According to vdW-DF-cx, tetragonal CuBaPS$_{4}$ (space group I$\bar{4}$) has a calculated VBM–CBM gap of 2.43 eV.
At the DFT-PBEsol level, trigonal IrRuCo$_{8}$ (space group P3m1) shows a volume of 11.2 Å³/atom.
According to DFT-HSE06, orthorhombic Cu$_{4}$Y$_{3}$As$_{4}$ (space group Immm) (remark: doubtful: it includes the strain energy of another functional's geometry) has a formation energy from the elements of -0.87 eV/atom.
When CePt (Cmcm) is measured, the formation enthalpy is -207.6 kJ/mol, or -1.076 eV/atom (298 K, high temperature calorimetry). According to PET-OMat-S (machine-learned potential), CePt (space group Pm-3m) has a formation energy from the elements of -0.96 eV/atom.
At the DFT-PBEsol level, CoCu11 (space group C2/m) shows a volume of 11.2 Å³/atom.
According to HSE06+D3, rhombohedral BiSnSe$_{3}$ (space group R$\bar{3}$) (biaxially strained by +1.6% in the (0001) plane) has a volume of 30.4 Å³/atom.
At the MACE-MPA-0 (machine-learned potential) level, tetragonal AlRu$_{2}$Nb (space group P4/mmm) (biaxially strained by -1% in the (100) plane) shows an E$_{strain}$ of 4.383 meV/atom and an average in-plane stress (tensile positive) of -4.712 GPa.
According to WC, monoclinic TaMo$_{2}$WO$_{8}$ (space group P2/m) has a DOS near E$_{F}$ (about ±0.4 eV) of 0.431 states/eV per atom.